DFT results

The band of the scissor of SiH2 bonded to two Si (one mode per cell) at the reacting site before the step H* + H* → H2(g) (with one atom from each of two neighbouring top atoms that aren't dimerised (SiH-H and GeH-H); each site atom also has an outer H) on Si(001)-(2×1) surface covered with adsorbed hydrogen (2.4 nm² per periodic cell) was studied in DFT (PBEsol) (remark: not checked against measurements), where its integrated IR absorption intensity per cell, polarised along the surface normal equals 12 km/mol. Within DFT (PBEsol), the band of the Si-O stretch of O bonded to Hf and Si (mixed with the symmetric Hf-O stretch of O bonded to Hf and Si; motion of the slab's own bonds; the higher in wavenumber of 2 such; one mode per cell) at the reacting site before the step O-H* + (O)2HfCl2* → (O)3HfCl* + HCl (earlier: HfCl4 binds at O-H and loses Cl as HCl, then the grafted group loses Cl as HCl to another O-H) on amorphous SiO2 surface model (OH coverage = 4.1 nm⁻²) (1.5 nm² per periodic cell) (remark: not checked against measurements; one small patch, and a learned potential made the glass) is found to have an integrated IR absorption intensity per cell, polarised along the surface normal of 400 km/mol. Within DFT (PBEsol), the band of the rock of CH3 bonded to C (mixed with the C-C stretch of CH2 bonded to C and Si; C-C stretch of CH3 bonded to C; the lower in wavenumber of 2 such; one mode per cell) at the reacting site after the step N-H* + Si(nPr)Cl3 → N-Si(nPr)Cl2* + HCl on β-Si3N4(0001) with 6.0 NH2 and 6.0 NH per nm² (1.5 nm² cell) (remark: not checked against measurements; the product may have lower forms) is found to have an integrated IR absorption intensity per cell, polarised along the surface normal of 0.0 km/mol.